Simulation summary

NiSrAs (space group P6₃/mmc, #194)
functional: r²SCAN
net magnetic moment μ: 0.08 μ_B/atom

Hg₆O₃Br (space group P1̄, #2)
functional: r2SCAN+D4
net magnetic moment μ: 0.00 μ_B/atom

FeK₃O₅ (space group I4/mcm, #140)
functional: r²SCAN
net magnetic moment μ: 0.11 μ_B/atom

HfBBi (space group P3̄m1, #164)
functional: r2SCAN+rVV10
net magnetic moment μ: 0.00 μ_B/atom